DFT results

Crystal  Symmetry  Method  C44 [GPa]  Hill-averaged Poisson ratio  Longitudinal sound velocity vl (polycrystalline) [km/s]  Isotropic aggregate VS [km/s]  Debye temperature (elastic) [K]
TiCuAl3  I4mm  DFT-PBEsol  68.94  0.328  6.293  3.186  433.9
YTiB4  P6/mmm  PET-OMat-S (machine-learned potential)  205.4  0.111  9.668  6.394  961.3
Sc2As  P4/nmm  PET-MAD-S 1.6 (machine-learned potential)  50.61  0.227  5.634  3.349  406.9
Na3HgF6  R3  PET-MAD-S 1.6 (machine-learned potential)  18.36  0.357  3.774  1.780  246.2